HSE06-D3(BJ)//r2SCAN+rVV10 predicts that the reaction O-H* + GeCl4 + NH3 → O-GeCl3* + NH3·HCl (first ligand exchange) on (101) face of α-cristobalite (SiO2) bearing 4.9 single silanols (≡Si–OH) per square nanometre (simulation cell of area 1.63 nm²) has a theoretical electronic gap of the thin slab model with its surface states prior to the reaction step of 7.75 eV, a vacuum-aligned highest occupied eigenvalue of the initial slab of -9.19 eV and a pre-reaction slab LUMO (vs. vacuum) of -1.44 eV. HSE06-D3(BJ)//r2SCAN+rVV10 gives the etch step (*Ge)(*GeH)2GeH + H(g) → Ge-H-Ge, with the radical bridging the two atoms whose bond has parted (H• breaking the Ge-Ge chain bond) on hydrogen-terminated germanium (110) with one Ge-H bond per top-layer atom (in-plane cell area of 1.36 nm²) (remark: its k-points omit Γ, so the gap may be too wide) a theoretical thin-slab bandgap (before the etch step, surface states included) of 2.47 eV, a pre-reaction highest occupied energy level of the slab with respect to vacuum of -5.13 eV, an E_LUMO (slab, before reaction, vs. vacuum) of -2.66 eV, a theoretical gap between the highest occupied and lowest unoccupied levels of the thin slab, surface states included, after the step and loss of any gaseous product of 1.04 eV, a vacuum-referenced energy of the slab's highest occupied state after reaction and desorption of any volatile product of -4.33 eV and a lowest unoccupied eigenvalue of the reacted slab, referenced to the vacuum level, with no gas-phase products present of -3.28 eV. HSE06-D3(BJ)//r2SCAN+rVV10 gives the reaction O-H* + SiH2Cl2 → O-SiH2Cl* + HCl (first ligand exchange) on hydroxylated bixbyite In2O3(111), with 3.4 bridging OH per nm² (simulation cell of area 1.78 nm²) (remark: other bonds change too) a theoretical E_gap (thin slab, incl. surface states, after reaction, any gas product removed) of 2.72 eV, a vacuum-referenced highest occupied level of the reacted slab once any volatile product has desorbed of -6.71 eV and a lowest unoccupied eigenvalue of the final-state slab (E_vac = 0, any gas-phase product removed) of -3.99 eV. HSE06-D3(BJ)//r2SCAN+rVV10 gives the reaction PH3(g) → PH2* + H* (dissociative adsorption; PH2 goes to the Al rest atom and H to the Al adatom) at an adatom and the nearest rest atom (bare Al and bare Al) on clean AlN(0001)-2×2 with Al adatoms (1.00 nm² cell) (remark: its k-points omit Γ, so the gap may be too wide) a theoretical electronic gap of the thin slab model with its surface states prior to the reaction step of 1.88 eV, a vacuum-aligned highest occupied eigenvalue of the initial slab of -4.66 eV, a pre-reaction slab LUMO (vs. vacuum) of -2.78 eV and a theoretical band gap of the thin slab at the transition state (surface states included) of 1.67 eV. HSE06-D3(BJ)//r2SCAN+rVV10 predicts that the etch step (*Ge)(*Si)GeH2 → the surface without it + GeH2(g) (GeH2 leaving; once the site has reacted with 1 H2) on Si0.5Ge0.5(100)(2×1) with two H per dimer (one on each atom) (at the Ge that starts bonded to H at 1.53, H at 1.54, Si at 2.39 and Ge at 2.43 Å, whose 2.39 Å bond breaks, whose 2.43 Å bond breaks, 1.22 nm² cell) (remark: its k-points omit Γ, so the gap may be too wide; one random arrangement of the alloy) has a theoretical thin-slab bandgap (before the etch step, surface states included) of 2.15 eV, a pre-reaction highest occupied energy level of the slab with respect to vacuum of -5.27 eV, an E_LUMO (slab, before reaction, vs. vacuum) of -3.12 eV, a theoretical gap between the highest occupied and lowest unoccupied levels of the thin slab, surface states included, after the step and loss of any gaseous product of 1.03 eV, a vacuum-referenced energy of the slab's highest occupied state after reaction and desorption of any volatile product of -5.34 eV and a lowest unoccupied eigenvalue of the reacted slab, referenced to the vacuum level, with no gas-phase products present of -4.31 eV. HSE06-D3(BJ)//r2SCAN+rVV10 gives the reaction Si-H* + Ti(NMe2)4 → Si-Ti(NMe2)3* + HNMe2 (ligand exchange on a hydrogen-ended surface) on Si(110):H (one H per top-layer Si) (simulation cell of area 1.25 nm²) (remark: its k-points omit Γ, so the gap may be too wide) a theoretical electronic gap of the thin slab model with its surface states prior to the reaction step of 2.51 eV, a vacuum-aligned highest occupied eigenvalue of the initial slab of -5.54 eV, a pre-reaction slab LUMO (vs. vacuum) of -3.03 eV, a theoretical E_gap (thin slab, incl. surface states, after reaction, any gas product removed) of 2.47 eV, a vacuum-referenced highest occupied level of the reacted slab once any volatile product has desorbed of -4.55 eV and a lowest unoccupied eigenvalue of the final-state slab (E_vac = 0, any gas-phase product removed) of -2.09 eV. HSE06-D3(BJ)//r2SCAN+rVV10 predicts that the etch step HBr(g) → Br (on 2 Ga) + H (on 1 O) (HBr splitting its H-Br bond, starting over Ga and O) on uncovered (010) surface of beta-phase Ga2O3 (in-plane cell area of 1.37 nm²) (remark: the surface is metastable, as it has a lower form) has a theoretical thin-slab bandgap (before the etch step, surface states included) of 3.06 eV, a pre-reaction highest occupied energy level of the slab with respect to vacuum of -7.21 eV, an E_LUMO (slab, before reaction, vs. vacuum) of -4.16 eV and a theoretical band gap of the thin slab with adsorbed products, including surface states of 3.07 eV.